{"compound": "BiYBa₂O₆", "space_group": "R3̄, rhombohedral", "method": "DFT (r2SCAN)", "⟨q_Bader⟩(Ba) [e]": 1.59, "⟨q_Bader⟩(Y) [e]": 2.21, "⟨q_Bader⟩(Bi) [e]": 2.61, "⟨q_Bader⟩(O) [e]": -1.33}
{"compound": "C₃H₉Li₂NO₇S", "space_group": "P1̄, triclinic", "method": "r2SCAN+rVV10", "modulus of the sulfur nuclear quadrupole coupling e²Qq/h [MHz]": 2.88, "S NQR frequency ν_NQR (highest line) [MHz]": 1.48}
{"compound": "Zn₁₆MgSc₂", "space_group": "R3m, rhombohedral", "method": "DFT (r2SCAN)", "ε2^inter(0.5 eV)": 110, "ε2^inter(0.75 eV)": 66, "ε2^inter(1 eV)": 36, "ε2^inter(1.25 eV)": 31, "ε2^inter(1.5 eV)": 30, "ε2^inter(2 eV)": 28}
{"compound": "Ga₃Au₂Ti₃", "space_group": "Immm, orthorhombic", "method": "DFT (r2SCAN)", "optical dielectric constant (real part, 633 nm)": 3.3, "ε2 at 633 nm": 22}
{"compound": "InPt₂Y", "space_group": "Amm2, orthorhombic", "method": "DFT (r2SCAN)", "position of the reflectivity dip [nm]": 490, "R_min at the reflectivity dip [%]": 46}
{"compound": "V6Mo3Cr", "space_group": "P21/m", "method": "DFT (r2SCAN)", "C11 [GPa]": 220, "C12 [GPa]": 130, "C13 [GPa]": 138, "C22 [GPa]": 248, "C23 [GPa]": 143, "C33 [GPa]": 207}
{"compound": "V₂OF₅", "space_group": "P1, triclinic", "method": "hybrid DFT (HSE06)", "theoretical energy gap [eV]": 2.78}
{"compound": "Pd₃K₂S₄", "space_group": "Fddd, orthorhombic", "method": "DFT (r2SCAN)", "CBM effective mass [m0]": 1.10}
{"compound": "In₂NbZr", "space_group": "P4/mmm, tetragonal", "method": "DFT (r2SCAN)", "⟨q_Bader⟩(Zr) [e]": 1.09, "⟨q_Bader⟩(Nb) [e]": 0.20, "⟨q_Bader⟩(In) [e]": -0.64}
{"compound": "CrO(AsO4)", "space_group": "P21/c", "method": "r2SCAN+U+rVV10", "effective density of states in the valence band at room temperature [cm⁻³]": 3.9e+20, "separation of the two highest valence bands in the VBM spin channel [eV]": 0.00, "energy separation between the spin-up and spin-down valence-band maxima [eV]": 0.55}
{"compound": "Pd₄TiSc", "space_group": "Cmcm, orthorhombic", "method": "DFT (r2SCAN)", "volume-specific absorption cross-section σ_abs/V of a small sphere in H₂O (400–700 nm) [μm²/μm³]": 11, "volume-specific absorption cross-section σ_abs/V of a small sphere in H₂O (700–1350 nm) [μm²/μm³]": 4.8}
{"compound": "Mg3ZnSe4", "space_group": "P-43m", "method": "r2SCAN+rVV10 shifted to the HSE06 gap", "lowest photon energy with direct absorption coefficient α_dir ≥ 10 μm⁻¹ [eV]": 4.28, "direct absorption coefficient at 589 nm [per μm]": 0.00, "ideal solar conversion efficiency of a 0.5 micron thick PV cell without phonon-assisted absorption [%]": 2.3}
{"compound": "RhZrAs", "space_group": "F4̄3m, cubic", "method": "DFT (r2SCAN)", "atomic volume [Å3/atom]": 18.7}
{"compound": "AuCu₂Pt₉", "space_group": "P4/mmm, tetragonal", "method": "DFT (r2SCAN)", "theoretical energy gap [eV]": 0.00}
{"compound": "Sr2Ca3Sb4", "space_group": "P21/c", "method": "r2SCAN+rVV10", "me* along b [m0]": 0.48, "electron effective mass in a direction tilted 2 degrees from the c axis [m0]": 0.55, "effective mass of conduction electrons along a direction inclined 2° to the reciprocal lattice vector a* [m0]": 8.7}
{"compound": "ordered Cs₁.₅Li₀.₅PuSe₃", "space_group": "C2/m, monoclinic", "method": "r2SCAN+rVV10 shifted to the HSE06 gap", "n∞": 2.59, "ε_inf": 6.69, "refractive index at a wavelength of 589 nm": 2.46, "birefringence Δn at long wavelengths": 0.502, "refractive-index anisotropy at 589 nm": 0.100, "lowest photon energy with direct absorption coefficient α_dir ≥ 1 μm⁻¹ [eV]": 1.38}